formula & system & functional & remark & result \\
\hline
amorphous InGaZnO4 & O atom (of a hydroxyl; neighbours In at 2.12 Å (which has 6 O), In at 2.13 Å (6 O); H at 0.963 Å; 0.96 Å from the defect) at interstitial H (charge +1; as a hydroxyl; nearest metals In at 2.6 Å, In at 2.7 Å, Ga at 3.0 Å, Ga at 3.0 Å and Zn at 3.4 Å) & HSE06 on r²SCAN geometries & such values missed their lab check; a learned potential made the glass; the sign means little, as η is near 1 & C_Q(¹⁷O) -7.43 MHz; asymmetry parameter of the nuclear quadrupole interaction 0.93 \\
amorphous multicomponent oxide with In, Ga and Zn cations in a mole ratio of 1:3:2 & O atom (bonded to 1 In, 1 Ga and 1 Zn; 2.95 Å from the defect) (the lower in coupling of 2 such) at an O vacancy holding one H (charge +1; as H on metal; the missing O was bonded to 2 In, 1 Ga and 1 Zn; nearest metals Ga at 1.7 Å, In at 2.1 Å, In at 2.6 Å, Zn at 2.6 Å and Ga at 3.7 Å) & DFT (r2SCAN) & such values missed their lab check; a learned potential made the glass & C_Q(¹⁷O) 4.92 MHz; asymmetry parameter of the nuclear quadrupole interaction 0.34 \\
amorphous multicomponent oxide with In, Ga and Zn cations in a mole ratio of 1:4:1 & O atom (bonded to 3 Ga; 2.91 Å from the defect) at an O vacancy (charge +2; the missing O was bonded to 1 In and 2 Ga; nearest metals Ga at 2.4 Å, In at 2.5 Å, Ga at 2.9 Å, Ga at 2.9 Å and Ga at 3.3 Å) & LAK on r²SCAN geometries & such values missed their lab check; a learned potential made the glass & C_Q(¹⁷O) 4.52 MHz \\
amorphous In-Ga-Zn oxide (In:Ga:Zn = 3:1:1) & O atom (bonded to 4 In; 3.82 Å from the defect) at interstitial H (charge +1; as a hydroxyl; nearest metals In at 2.4 Å, In at 2.5 Å, In at 2.6 Å, Ga at 3.1 Å and In at 3.1 Å) & DFT (r2SCAN) & such values missed their lab check; a learned potential made the glass & C_Q(¹⁷O) 2.58 MHz; asymmetry parameter of the nuclear quadrupole interaction 0.63 \\
non-crystalline In₂O₃ & O atom (bonded to 3 In at 2.04 to 2.09 Å), non-defective cell, melt-quench realization 1 & LAK on r²SCAN geometries & such values missed their lab check; a learned potential made the glass & C_Q(¹⁷O) 3.24 MHz \\
non-crystalline Ga₂O₃ & O atom (bonded to 3 Ga at 1.86 to 2.02 Å), non-defective cell, melt-quench realization 1 & DFT (r2SCAN) & such values missed their lab check; a learned potential made the glass & C_Q(¹⁷O) 4.28 MHz; asymmetry parameter of the nuclear quadrupole interaction 0.38 \\
amorphous multicomponent oxide with In, Ga and Zn cations in a mole ratio of 1:1:2 & O atom (bonded to 2 In, 1 Ga and 1 Zn at 1.78 to 2.31 Å), non-defective cell, melt-quench realization 6 & r²SCAN with semicore states & such values missed their lab check; a learned potential made the glass & C_Q(¹⁷O) -3.39 MHz \\
amorphous multicomponent oxide with In, Ga and Zn cations in a mole ratio of 1:1:4 & O atom (bonded to 4 Zn; 3.38 Å from the defect) at an O vacancy (charge 0; the missing O was bonded to 1 Ga and 2 Zn; nearest metals Ga at 1.5 Å, Zn at 1.7 Å, Zn at 1.7 Å, Zn at 3.4 Å and Zn at 3.4 Å) & DFT (r2SCAN) & such values missed their lab check; a learned potential made the glass & C_Q(¹⁷O) -2.26 MHz; asymmetry parameter of the nuclear quadrupole interaction 0.74 \\